formula; space group; system; theory; result
eta2-CuAl(100); -; 18.7 Å thick film; r2SCAN meta-GGA; electronic density of states near the Fermi level (within about 0.2 eV) 0.232 states/eV per atom
HInO2(100); #31; 4.9 Å thick film; revPBE; electron affinity χ 4.2 eV
vacancy-ordered double perovskite Rb2TeCl6; #225; neutral Cl monovacancy (V_Cl), calculated in a cell of 36 atoms; PBEsol0; "calculated energy separation between the highest filled and lowest empty states 2.396 eV; net μ_spin per cell 1 μB; largest local spin magnetic moment μ_spin 0.395 μB"
half-Heusler FeTiSb(110); -; 6.2 Å thick film; BLYP; magnetic moment 0.3 Bohr magnetons per atom